Computed values

| Formula | Case | Functional | Result |
|---|---|---|---|
| vapor-phase conversion of SiH3N(CH3)2 and BBr3 into SiH2BrN(CH3)2 and BHBr2 by exchange of ligands | - | ωB97X-D3(BJ) | Si-Br distance (new bond, first product) 2.24 Å; Mayer bond order of the new Si-Br bond in the first product 1.09; net atomic charge of Si in the first product by Hirshfeld partitioning 0.35 e; B-H bond length in the second product (bond formed by the reaction) 1.19 Å; Mayer bond index for the B-H bond formed in the second product 0.99; Hirshfeld charge at the B center of the second product 0.12 e |
| activated complex through which ScBr3 and SiCl4 exchange ligands in the gas phase to form ScBr2Cl and SiBrCl3 | singlet PES | ωB97X-D3(BJ) | forming Si–Br bond length 2.52 Å; BO_Mayer(Si–Br) of the forming bond 0.66 |